When ErGa6 (P4/nbm) is calculated with DFT (r2SCAN), the formation energy is -0.32 eV/atom.
We ran vdW-DF-cx on rhombohedral MgAs2Te4 (R-3m) and found that its formation energy is -0.23 eV/atom.
We ran r²SCAN+rVV10 on orthorhombic In3SbSe2 (Amm2) and found that its formation energy is -0.41 eV/atom.
When orthorhombic MgBe2Cl6 (Pna21) is calculated with hybrid DFT (HSE06), the formation energy is -1.64 eV/atom.
When TiCl2 (P63/mmc) (no spin) is calculated with HSE06+D3, the formation energy is -1.73 eV/atom. In the lab, TiCl2 (P-3m1) shows a formation enthalpy of -123 kcal/mol (298 K).
When tetragonal PaGeSb (P4/nmm) is calculated with DFT-PBEsol, the formation energy is -0.45 eV/atom.
When hexagonal SrTcO3 (P63/mmc) is calculated with DFT (r2SCAN), the formation energy is -2.36 eV/atom.
When Ta2SiTe4 (P-1) is calculated with r²SCAN+rVV10, the formation energy is -0.45 eV/atom.